r2SCAN on HSE06 geometries run on baddeleyite-type hafnium oxide, Moᵢ defect, charge +1, spin 1/2, about C1 symmetry, nucleus: O with 3 Hf at 2.03 to 2.12 Å, 2.93 Å from the atom with the most spin (remark: in a test radical the isotropic part was over 25% off the all-electron value) finished: isotropic part of the ¹⁷O hyperfine tensor = -19.5 MHz, ¹⁷O dipolar hyperfine coupling T (A∥ = a_iso + 2T) = -3.88 MHz
PBEsol on HSE06 geometries run on low quartz (silica), P_Si-B_Si, charge +1, spin 1/2, about C1 symmetry, nucleus: O with 1 B at 1.39 Å and 1 Si at 1.61 Å, 2.45 Å from the atom with the most spin finished: isotropic part of the ¹⁷O hyperfine tensor = -1.74 MHz, ¹⁷O dipolar hyperfine coupling T (A∥ = a_iso + 2T) = -10.6 MHz, ¹⁷O quadrupolar coupling constant CQ = -5.77 MHz, site spin magnetisation (Voronoi-cell integration) = 0.066 electrons
DD-PBE0 on HSE06 geometries run on α-Al2O3 (R-3c), interstitial C, charge +3, spin 1/2, about C1 symmetry, nucleus: O with 1 C at 1.37 Å and 3 Al at 1.95 to 2.24 Å, 1.37 Å from the atom with the most spin (remark: a lower, rearranged state exists) finished: isotropic part of the ¹⁷O hyperfine tensor = -26.9 MHz, ¹⁷O dipolar hyperfine coupling T (A∥ = a_iso + 2T) = -14.6 MHz, ¹⁷O quadrupolar coupling constant CQ = -7.94 MHz, site spin magnetisation (Voronoi-cell integration) = 0.072 electrons